| Compound | Symmetry | Case | Functional | Remark | Result |
|---|---|---|---|---|---|
| clean (100) surface of cubic TaN after uptake of 15.6 H atoms/nm² | - | simulation cell with a 0.77 nm² cross-section parallel to the surface | r2SCAN+rVV10 | a rebuilt layer, which a real surface needn't reach; from a provisional projection; r2SCAN+rVV10's magnetism here may be an artefact; the slab may be too thin; the starting surface has a lower form | mean ICOHP per H-Ta bond, added H with 2 Ta neighbors -2.45 eV; mean ICOBI per H–Ta bond, added H with 2 Ta neighbours 0.40 |
| Pt-for-Ti substitution at one site 2.2 Å below the TiN(100) surface | - | - | r2SCAN+rVV10 on rescaled rev-vdW-DF2 geometries | the same calculation in rev-vdW-DF2 missed its lab check on pure metals; run without spin, though it may be magnetic | E_sub (Pt replacing Ti, solid Pt and Ti as references) 6.57 eV; solute segregation energy (zero at the corresponding site 4.2 Å deep, negative where this site is more stable) -1.10 eV |
| IrAl | Pm-3m | Au migration by the vacancy mechanism, on Ir's site, paired with a vacancy of Ir | optB86b-vdW on r2SCAN geometries | not checked against measurements | solute–vacancy binding energy (positive = attractive) 0.00 eV |
| the reaction Al(C2H5)2* + RuCl4* → Al(C2H5)2Cl* + RuCl3* on Al/Ru-terminated RuAl(110) | - | - | harmonic transition-state theory on r2SCAN+rVV10//rev-vdW-DF2 | the same calculation in rev-vdW-DF2 missed its lab check on barriers; the slab's lower magnetic state isn't used | log10(kf/s⁻¹) at 200 °C, per site at unit coverages 8.1; log10(kf/s⁻¹) at 300 °C, per site at unit coverages 8.9; log10(kf/s⁻¹) at 400 °C, per site at unit coverages 9.5; log10(k_rev/s⁻¹) at 300 °C, per site at unit coverages 10.1 |
| an α-In2Se3-type monolayer of GaInTe3 (Te-Ga-Te-In-Te from the bottom) | - | the polar form is the one with its fourfold metal below, lowest form kept from a search in a 3×1 cell, on the polar form's lattice, space group P1 | r2SCAN+rVV10 | not checked against measurements; only roughly relaxed, and may have returned to the polar or another known form | size of the electrostatic potential jump across it 0.50 V; vertical centre-to-centre distance between the highest and lowest atoms 7.13 Å |
| reaction CH3NH2* → CH3* + NH2* on Al/Cu-terminated η2-CuAl(001) (axes b < c < a) | - | - | optB88-vdW//rev-vdW-DF2 | the same calculation in rev-vdW-DF2 missed its lab check | intrinsic activation energy of the surface step, from the adsorbed reactant 1.81 eV; TS energy vs. gas-phase reactant 0.43 eV |
| Nb(110) + 13.0 S/nm² (adsorbed on the bare surface) | - | reaction S(g) → S(surface), simulation cell with a 0.92 nm² cross-section parallel to the surface | r2SCAN+rVV10 | this method missed its lab check; a rebuilt layer, which a real surface needn't reach | average ΔE of reaction over the coverage range from zero to the present coverage -5.97 eV |
| amorphous oxide of Ga and Zn in the atomic ratio 1:1 | - | Ga atom (bonded to 4 O; 3.79 Å from the defect) at an O vacancy holding one H (charge -1; as H on metal; the missing O was bonded to 2 Ga and 1 Zn; nearest metals Zn at 1.7 Å, Ga at 1.9 Å, Zn at 2.5 Å, Zn at 3.0 Å and Ga at 3.1 Å) | r2SCAN meta-GGA | such values missed their lab check; a learned potential made the glass; metals trap two of the electrons; includes a lasting rearrangement of the glass; the sign means little, as η is near 1 | nuclear quadrupole coupling constant C_Q of ⁷¹Ga -18.2 MHz; η (EFG) 1 |
| 4H-silicon carbide | - | Sc_Si-V_C, C_h–Si_k site pair, total magnetization 0 μ_B (q = +1) and 1 μ_B (q = 0) | HSE06 + one-dimensional multiphonon theory | from an extrapolated curve; other routes probably dominate; such values missed their lab check badly, and real capture can be far faster | direct multiphonon electron capture cross-section at 300 K, charge state +1 1.3e-18 cm²; direct multiphonon electron capture cross-section at 150 K, charge state +1 8e-19 cm²; direct multiphonon electron capture cross-section at 450 K, charge state +1 3.3e-18 cm²; nonradiative electron capture coefficient at 300 K, direct multiphonon emission, for a center initially in charge state +1 2.5e-11 cm³/s; activation energy of the electron capture cross-section near 300 K, charge state +1 0.04 eV |
| Co_6 on α-cristobalite SiO2(101) with 4.9 Cl/nm² | - | - | r2SCAN+rVV10 | this method missed its lab check; reactions weren't searched for, so a lower one may exist | energy of the surface-bond-breaking configuration relative to the lowest-energy intact configuration -3.27 eV |
| the aqueous cleavage of the Ti-O bond of TiF3-OTi(OH)3 (a cluster model of TiO2) by HF | - | 3 further explicit waters, etchant at 1 mol/L, a path on which the metal first binds the new group | ωB97M-V/SMD//B3LYP-D4 | this method missed its lab check; the metal has fewer neighbors than in many solids, so may react far more easily than its film; the metal may hold too few waters; ωB97M-V's barriers on metals are below measured ones; forms with a further bridge, which can be much lower, were left out | free energy of activation ΔG_act (25 °C, max. rise from reactants or any prior minimum) 54.6 kJ/mol; log10 k (Eyring, per bond, k in s⁻¹, 25 °C, 1 M etchant) 3.2 |
| the aqueous cleavage of the Si-N bond of Si(OH)2F-NHSiH3 (a cluster model of silicon nitride) by two HF | - | 3 further explicit waters, etchant at 1 mol/L, its parts already together, an alternative to the lowest path found, associative path | r2SCAN-D4/SMD//B3LYP-D4 | this method missed its lab check; ωB97M-V's Si-N barriers are far below those from measured etch rates | free energy of activation ΔG_act (25 °C, max. rise from reactants or any prior minimum) 37.7 kJ/mol |
| Ga substituting for Si near the Si3N4/GaN interfaces on both polar faces | - | 5.0 Å into the amorphous Si3N4 from interface 2, the N face, (000-1), of GaN against Si3N4, at a site bonded to 4 N | HISS | one site in one model; involves a charge at which the stack's own anions bond to each other; the same calculation in HSE06 missed its lab check | effective correlation energy U for defect charge q = 0 0.29 eV |
| zinc blende gallium arsenide | F-43m | Na_Ga defect, total magnetic moment 1 μB for q = -1 and 0 μB for q = -2 | DD-r2SCAN + one-dimensional multiphonon theory with HSE06 coupling | from an extrapolated curve; such values missed their lab check badly, and real capture can be far faster | direct MPE hole capture cross section at 300 K (initial charge -2) 3.6e-15 cm² |
| otherwise uncovered (10-10) surface of GaN | - | reaction H* + H* → H2(g) (recombinative desorption) at two top atoms that face each other across a trough (Ga-H and N-H), cell cross-section 1.32 nm² parallel to the surface | rev-vdW-DF2//r2SCAN+rVV10 | not checked against measurements | E_rxn to fully separated products 1.29 eV; surface reaction energy excluding product desorption 1.18 eV; desorption energy of the volatile product 0.11 eV |
| tetragonal tungsten monoboride | - | (100) single crystal, in-plane transport perpendicular to [010], fully diffuse surface scattering (p = 0) | r2SCAN + a Boltzmann size-effect model | not checked against measurements; its bulk resistivity comes from a calculation that missed its lab check | ρ_film (5 nm, 295 K) 33.5 μΩ-cm; ρ_film (10 nm, 295 K) 26.2 μΩ-cm; ρ_film (20 nm, 295 K) 22.3 μΩ-cm |
| near-interface Ga vacancy, SiO2 on the polar faces of Al0.25Ga0.75N | - | 0.8 Å into the Al0.25Ga0.75N from interface 1, the metal face, (0001), of Al0.25Ga0.75N against SiO2, at a site bonded to 3 N + 1 O | TASK | one site in one model; the defect moves or rebonds away from this site; includes a wider rearrangement of the stack; not converged with the cell's size; the same calculation in HSE06 missed its lab check | ε(+3/+2) − E_VBM, Al0.25Ga0.75N 1.36 eV |
| bare diamond(100), with symmetric dimers (2×1) | - | C atom (in C5H7O2; bonded to 2 O and 2 C) of reacted acetylacetone (enol) (split into C5H7O2 (on C) and H (on C)), coverage 0.99 per nm² | HSE06 ΔSCF on r2SCAN+rVV10 geometries | other products may be lower | C 1s BE (vs. E_vac of the adsorbate-free surface, one-point calibration to experiment) 293.29 eV; ΔEB(C 1s) relative to the substrate line 2.29 eV |
| Si(100)-(2×1) with every dimer capped by one NH2 and one H, the NH2 groups aligned on one side of the row | - | surface Si atom (bonded to 3 Si, and to Si of the adsorbate; 1.7 Å below the adsorbate-free surface's top heavy atom) beside reacted Si2H6 (split into H5NSi (with NH2 from the slab, with no bond to the surface) and SiH3 (on Si)), adsorbed at a surface density of 0.85 × 10¹⁴ per cm² | r2SCAN on r2SCAN+rVV10 geometries | other products may be lower | Si Bader charge (ground state) 0.01 e; QTAIM charge of Si in the presence of the core hole, including the hole's charge -1.50 e |
| V2N (divanadium nitride) | P-31m | F_i defect, HF and H2 partial pressures of 1 bar each, compound formation neglected | r2SCAN meta-GGA | not checked against measurements | log₁₀ solubility of F (F/host atomic ratio) at 100 °C -33.2; log₁₀ solubility of F (F/host atomic ratio) at 400 °C -20.8; log₁₀ solubility of F (F/host atomic ratio) at 800 °C -14.9 |
| corundum (alumina) | - | Ca_Al-Ge_Al, charge -1, spin 1/2, about C3 symmetry, nucleus: O with 3 Al at 1.82 to 1.94 Å and 1 Ge at 2.05 Å, 2.05 Å from the atom with the most spin, mean of 3 alike | DD-PBE0 on HSE06 geometries | this charge is never the stable one | ¹⁷O isotropic hyperfine coupling constant -134 MHz; anisotropic part b of the ¹⁷O hyperfine interaction (A∥ = a_iso + 2b) -19.1 MHz; ¹⁷O quadrupole coupling constant 2.43 MHz; net unpaired spin inside the atomic Voronoi polyhedron 0.117 electrons |
| clean InAs(110) | - | reaction AlMe3 → AlMe2* + Me* (dissociative adsorption), cell cross-section 1.57 nm² parallel to the surface | r2SCAN+rVV10 | - | zero-point energy correction to the activation energy from the adsorbed state -0.01 eV; zero-point energy correction to the transition-state energy relative to the separated reactants 0.05 eV; change in zero-point energy on adsorption, before reaction 0.06 eV; ΔZPE of reaction (separated reactants → product) 0.05 eV |
| initially bare amorphous InGaZnO4 surface at an adsorbed HCl coverage of 7.7 nm⁻² | - | simulation cell with a 1.16 nm² cross-section parallel to the surface | r2SCAN+rVV10 | a rebuilt layer, which a real surface needn't reach; one patch of a glass that a learned potential made | mean interatomic distance r(Zn–O) in the unmodified structure for back bonds that remain intact when surface Zn binds 3 added Cl and is lifted 2.209 Å; Zn–O bond length following modification, averaged over the intact back bonds of raised surface Zn bonded to 3 added Cl 1.981 Å |
| reaction Ni(CH2CHCH2)(Cp)* → Ni(CH2CHCH)(Cp)* + H* on Si-terminated NiSi2(111) precovered with 15.6 Ni per nm² | - | 1.15 nm² of surface per periodic cell | harmonic transition-state theory on rev-vdW-DF2 | this method missed its lab check on clean surfaces' barriers; may be too fast, as any rise to the separated fragments isn't counted | log10 of the rate constant of the forward reaction in s⁻¹ at 200 °C 2.6; log10 of the rate constant of the forward reaction in s⁻¹ at 300 °C 4.4; log10 of the rate constant of the forward reaction in s⁻¹ at 400 °C 5.6; log10 γ at 300 °C, γ = reaction probability per gas-surface collision 0.0 |